Calculated properties

Compound, Space group, System, Functional, Remark, Result
unsupported 6-cation-layer HfO2 (001) slab cleaved from the monoclinic P21/c phase, -, "p(2×1), clean surfaces, 2 substitutional Nd at Hf sites with 1 O vacancy per 53 Å² cell, dopants in the middle of the film", r2SCAN+rVV10, not checked against measurements; the doped film is only metastable, average effective coordination number of Nd 6.6; avg. bond length (Nd) 2.367 angstrom; average atoms-in-molecules (AIM) charge on neodymium 2.17 e; distance between the two closest Nd atoms 5.99 angstrom; smallest separation between neodymium and a vacant oxygen site 1.89 angstrom; average change in bond vectors far from the dopants 0.10 angstrom
cubic ZrC (zirconium monocarbide), Fm-3m, "boron trapped by the zirconium vacancy, B (4 C neighbours), off-lattice host C, energy incl. vacancy formation, μ_B = α-rhombohedral B, μ_Zr = pure Zr", RPBE on rescaled r2SCAN geometries, not checked against measurements, solution energy without ZPE correction 5.90 eV
the reaction Zr(N(CH3)2)* → Zr(CH3NCH2)* + H* on Al-terminated D023-ZrAl3(110), -, -, optB88-vdW//rev-vdW-DF2, "the same calculation in rev-vdW-DF2 missed its lab check; the barrier may be too low, as DFT didn't follow the whole path", E_a from the adsorbed reactant 0.84 eV
surface reaction HCOOH* → HCO* + OH* on Rh(111) precovered with 1.9 (EtCp)/nm², -, cell cross-section 1.57 nm^2, RPBE//rev-vdW-DF2, "the reactant is unbound in this method, so this means little", E_a from the adsorbed reactant 0.28 eV
"V_C near the interface of Al2O3 on the 4H polytype of SiC, (0001) face", -, "interface 1: Al2O3 on Si-face 4H-SiC(0001), depth in SiC: 1.4 Å, nearest neighbors of site: 4 Si", HSE06, one site in one model; a metastable level; the defect moves or rebonds away from this site; not converged with the cell's size; this method missed its lab check; includes rebonding, "optical transition level for charge +3 → +2 above E_V of 4H-SiC 1.66 eV; reorganization energy in the final charge state, q = +3 → +2 1.46 eV; mass-weighted atomic displacement on charge capture or emission, ΔQ (+3/+2) 4.4 amu^½ Å"
silver at the coincidence-lattice interface of ruthenium (0001) with the titanium-terminated (111) face of TiN, -, "substitutional solute on the Ru sublattice at 1.2 Å from the interfacial plane, 1.01 nm² per solute, 16:13 supercell matching, rotation 13.9°, in-plane strain in TiN of 0.3% and 0.3%", r2SCAN, "not checked against measurements; an idealized interface, with no sites tried inside the TiN", segregation energy ΔE_seg from a bulk Ru substitutional site (negative if bound) -0.67 eV
diamond-cubic germanium, Fd-3m, "manganese in an interstitial position (Mn_i), at the measured lattice, charge +1, spin 2, about C3v symmetry, nucleus: Mn with 10 Ge at 2.46 to 2.89 Å, part of the defect and with the most spin", PBEsol on HSE06 geometries, -, integrated spin magnetization in the atom's Voronoi volume 3.540 electrons
"In-Ga-Zn oxide (amorphous, 2:3:1 metal atomic ratio)", -, "O atom (bonded to 1 In and 2 Ga at 1.85 to 2.27 Å), no defects, quench #3", HSE06 on r2SCAN geometries, such values missed their lab check; a learned potential made the glass, C_Q (e²qQ/h) of ¹⁷O 5.66 MHz
Ni3Si, Pm-3m, "cleavage on the (100) plane, L12 structure, cut between atomic planes 1.73 Å apart, with Ni and Si outermost on one side and Ni on the other", r2SCAN, r2SCAN probably overstates the clean faces' magnetism, largest local moment μ_max for a cleavage gap opened by 0.6 Å without relaxation 0.16 Bohr magnetons; largest local moment μ_max for a cleavage gap opened by 0.8 Å without relaxation 0.20 Bohr magnetons; largest local moment μ_max for a cleavage gap opened by 1.05 Å without relaxation 0.25 Bohr magnetons; largest local moment μ_max for a cleavage gap opened by 1.4 Å without relaxation 0.40 Bohr magnetons; largest local moment μ_max for a cleavage gap opened by 1.9 Å without relaxation 0.49 Bohr magnetons; largest local moment μ_max for a cleavage gap opened by 2.6 Å without relaxation 0.49 Bohr magnetons
bare anatase TiO2(001), -, "etch step *Ti + *OH + HBr(g) → *Ti-Br + H2O(g) (HBr turning OH into H2O; once the site has reacted with 1 HBr), 1.28 nm² cell", ωB97M-V//r2SCAN+rVV10, "not checked against measurements; a barrierless path may exist; a higher saddle may lie on the way; no saddle was found; the surface is metastable, as it has a lower form", E_TS − E_IS 1.05 eV
amorphous In-Ga-Zn oxide (In:Ga:Zn = 1:1:4), -, hydroxyl's O at interstitial H (charge +1), r2SCAN with half a core hole, such values missed their lab check; a learned potential made the glass; most sites include a lasting rearrangement of the glass, "photon energy at which the O K-edge absorption cross-section rises to 0.25 Mb (mean of the 5 sites where the absorber is bonded to 3 Zn, 1 eV broadening, calibrated on the experimental ZnO peak) 533.73 eV; spectral center of mass of the oxygen K-edge XAS within 528–548 eV, after 1 eV broadening and alignment to the measured ZnO peak, mean over 23 sites 540.19 eV; min E_centroid across 23 sites for O K-edge XAS (528–548 eV, 1 eV broadening, calibrated on the measured ZnO peak) 539.80 eV; normalized first moment of the O K-edge XAS over 528–548 eV (1 eV broadening, energy axis aligned to the experimental ZnO peak, highest of 23 sites) 540.62 eV; 1-standard-deviation spread in the center of gravity of the O K-edge absorption spectrum over 23 sites 0.24 eV; center of gravity of the O K-edge absorption between 528 and 548 eV, averaged over the 4 sites with 1 Ga and 2 Zn nearest neighbors (1 eV broadening, calibrated against the experimental ZnO peak) 540.35 eV"
cubic BeTe (beryllium telluride), F-43m, "(111) cleavage, complementary Be- and Te-terminated surfaces, initial interplanar distance 2.45 Å at the cleavage plane", r2SCAN, not checked against measurements, σ_max of the rigid traction–separation curve 13.2 GPa; critical opening δ_c at peak cohesive stress 0.66 angstrom
amorphous SiO2 with a surface OH density of 4.1 nm⁻², -, "band of the antisymmetric deformation of CH3 bonded to N (2 modes per cell) at the reacting site after the step (O)2Hf(NEtMe)2* + H2O → (O)2Hf(NEtMe)(OH)* + HNEtMe (earlier: Hf(NEtMe)4 binds at O-H and loses NEtMe as HNEtMe, then the grafted group loses NEtMe as HNEtMe to another O-H), supercell cross-section 1.5 nm²", r2SCAN+rVV10, "such values missed their lab check in r2SCAN+rVV10; one small patch, and a learned potential made the glass; the product may have lower forms", ν̃_harm of the band's lowest-wavenumber component 1464 1/cm; harmonic wavenumber of the highest mode in the band 1498 1/cm
cubic boron monoarsenide, -, "zirconium hopping between interstitial positions, path: the lowest for long-range travel, charge 0", r2SCAN, a doubtful electronic state; not checked against measurements, "diffusion energy barrier 2.22 eV; activation volume for migration (positive when the barrier increases with pressure) 8.2 Å³; strain derivative of the migration barrier for biaxial strain in the (001) plane (tensile positive), minimum over orientations -173 meV/%; dE_m/dε for in-plane biaxial strain, (001) plane (ε > 0 in tension, max. over orientations) -21 meV/%; min. dE_m/dε over orientations (uniaxial stress ∥ [110], tensile ε > 0) -177 meV/%; highest change in migration barrier per unit tensile strain over all orientations, uniaxial stress along [110] 7 meV/%"
hydroxylated monoclinic ZrO2(-111) surface with a bridging OH density of 4.5 nm⁻², -, "reaction O-H* + SiH2Cl2 → O-SiH2Cl* + HCl (first ligand exchange), periodic surface cell, 1.33 nm²", rev-vdW-DF2//r2SCAN+rVV10, not checked against measurements, "adsorption energy before reaction (negative if bound) -1.50 eV; reaction energy after desorption of the gaseous product, relative to the separated reactants -0.80 eV"
"hydroxylated wurtzite ZnO(0001), with 5.6 bridging OH per nm²", -, "O atom (bonded to H and O, and to Zn of the surface; donating an H bond to O; one of 2 alike) of intact adsorbed H2O2, coverage 0.92 per nm²", r2SCAN ΔSCF on r2SCAN+rVV10 geometries, "the slab has an unscreened polarization field; the slab's own field lowers the top's lines by roughly 0.2 eV against the substrate's; at best metastable, as a reacted form is lower; a bond of the surface opens; less sure, as electrons probably drifted into a level that the hole pulls down", "O 1s binding energy (referenced to the vacuum level of the adsorbate-free surface, calibrated to one measured line) 535.81 eV; binding energy offset of the oxygen 1s photoemission peak from the substrate's own peak 2.53 eV"
decomposition of adsorbed Mo(NH3)P(PF3) to adsorbed MoP(PF3) and NH3 over the Mo/N-terminated (001) surface of β-Mo2N, -, -, r2SCAN+rVV10//rev-vdW-DF2, this method puts whole depositions too far uphill; the program warned about an electronic state, "energy change of the surface reaction, each species adsorbed on its own 0.06 eV"
zinc blende gallium(III) arsenide, F-43m, "gallium-nitrogen pair (GaAs–NAs), charge state -1, Cs symmetry", RPBE at r2SCAN's lattice, the cell may be too small, "⟨d(N–Ga)⟩ (defect N, 4 neighbors, 64-site cell, 1 k-point) 2.069 angstrom"
gaseous Mg(OH)(hfac), -, name: (hexafluoroacetylacetonato)(hydroxo)magnesium, binary-encounter-Bethe (BEB) theory on G0W0 levels//ωB97X-D3(BJ), not checked against measurements, total electron ionization cross section at 12 eV 0.346 Å²; total electron ionization cross section at 15 eV 1.38 Å²; total electron ionization cross section at 20 eV 4.45 Å²; total electron ionization cross section at 30 eV 11.0 Å²; total electron ionization cross section at 50 eV 18.1 Å²; total electron ionization cross section at 70 eV 20.8 Å²
amorphous Ga-Zn oxide (Ga:Zn = 1:2), -, "O atom (bonded to 1 Ga and 2 Zn at 1.81 to 1.93 Å), defect-free, quenched sample 5", HSE06 on r2SCAN geometries, such values missed their lab check; a learned potential made the glass, C_Q (e²qQ/h) of ¹⁷O 4.29 MHz
θ-Al2O3, C2/m, "vacancy of Al next to interstitial H, charge 0, spin 1, on the Al site with 4 O at a mean 1.77 Å, about C1 symmetry", r2SCAN on HSE06 geometries, -, total aluminum spin population -0.04 electrons; total hydrogen spin population 0.00 electrons; total oxygen spin population 2.03 electrons
adsorbate-free Ti(0001) surface, -, "ordered monolayer of the phosphonic acid C10H6F17O3P (R-PO(OH)2 → RPO3H* + ½ H2, R = 1H,1H,2H,2H-perfluorodecyl), molecular coverage 3.37 nm⁻², 1 per periodic cell", rev-vdW-DF2, not checked against measurements; r2SCAN+rVV10's magnetism here may be an artefact, surface work function prior to functionalisation 4.59 eV
β-Si3N4(10-10) with 4.5 NH2 and 4.5 NH per nm², -, "etch step (*N)SiF3 + H2O(g) → *NH + SiF3(OH)(g) (H2O breaking the last Si-N back bond; once the site has reacted with 2 HF; the site also has a dative bond to *NH2), 1.32 nm² cell", transition-state theory on rev-vdW-DF2//r2SCAN+rVV10, r2SCAN+rVV10 missed its lab check on barriers; a higher saddle may lie on the way, "base-10 logarithm of the reaction rate in s⁻¹ per unoccupied site, starting from the gaseous reactant at 1 Torr and 25 °C -0.9; base-10 logarithm of the reaction rate in s⁻¹ per unoccupied site, starting from the gaseous reactant at 1 Torr and 250 °C 0.1; base-10 logarithm of the reaction rate in s⁻¹ per unoccupied site, starting from the gaseous reactant at 1 Torr and 600 °C 0.7; log₁₀[k(25 °C)/s⁻¹] for reaction from the adsorbed complex -0.2; log₁₀[k(250 °C)/s⁻¹] for reaction from the adsorbed complex 4.9; log₁₀[k(600 °C)/s⁻¹] for reaction from the adsorbed complex 7.5"
rock salt magnesia, -, "nitrogen-hydrogen pair (N_O–H_i), charge -1, spin 1/2, about Cs symmetry, nucleus: Mg with 1 H at 1.85 Å, 1 N at 2.03 Å and 5 O at 2.09 to 2.26 Å, 1.85 Å from the atom with the most spin", HSE06, this charge is never the stable one; the isotropic part lacks core polarization, ²⁵Mg Fermi contact term a_iso 0.06 MHz; ²⁵Mg axial hyperfine parameter b (A∥ = a + 2b) -0.83 MHz